r²SCAN's bands and phonons, by Fröhlich's formula run on lead fluoride [#225] finished: larger of the electron and hole Fröhlich coupling constants, using r2SCAN phonons = 10.5